Calculated properties

We ran LAK on r²SCAN geometries on an O vacancy (charge +1; the missing O was bonded to 2 In, 1 Ga and 1 Zn; nearest metals Ga at 1.6 Å, Zn at 2.0 Å, In at 2.1 Å, In at 2.5 Å and Zn at 3.3 Å) in amorphous InGaZnO4 (cooled at 3 K/ps) (remark: not checked against measurements; a learned potential made the glass; this form is never the stable one in HSE06) and found that its standard deviation of the whole ESR pattern from In, Ga and H hyperfine splittings is 40.0 mT, its standard deviation of the whole ESR pattern from In, Ga and H hyperfine splittings (without the nucleus that adds most) is 23.2 mT and its participation ratio of the spin (as a share of a cell of about 170 atoms) is 0.070.